First-principles data

| formula | space group | system | experiment | functional | remark | result |
|---|---|---|---|---|---|---|
| MoZrSi(001) surface | Pnma, orthorhombic | 12.3 Å film | - | PBEsol | - | average DOS within approximately ±0.2 eV of the Fermi level 0.583 states/eV per atom |
| ordered In₀.₈Al₀.₂P₀.₆Sb₀.₄(100) surface | I4̄m2, tetragonal | 6.4 Å film | - | r2SCAN+D3(BJ)-ATM | - | surface formation energy 0.76 J/m2 |
| Pb₃Ca₂As₃O₁₂Br | P6₃/m, hexagonal | - | - | PBEsol | - | θ_D from the mean sound velocity 280.9 K |
| Pb₂SBr₂ | Cmcm, orthorhombic | - | - | r2SCAN+rVV10 | - | mean atomic volume 31.0 Å³ per atom |
| Lu₂C₃N₆ | R32, rhombohedral | - | - | HSE06 | - | bulk modulus K 92 GPa |
| magnesium orthovanadate | Cmce, orthorhombic | bismuth substitutional on magnesium (site 2 of 2), 1 in 6 | undoped Mg3V2O8 (Cmce): optical gap = 3.85 eV (fundamental absorption boundary, optical absorption) | LDA | - | calculated largest spacing between adjacent energy levels near the Fermi level 2.244 eV; calculated ε(lowest unoccupied) − ε(highest occupied) 0.000 eV |
| V7Ge | Pm-3 | Si substituting for Ge, 1 in 4 | - | r2SCAN | - | substitutional energy -0.41 eV |
| Sn₃S₄Se₂ | - | neutral vacancy on the tin sublattice in a sheet, 36-atom cell | - | r2SCAN | doubtful | conduction band minimum below the vacuum level 5.07 eV |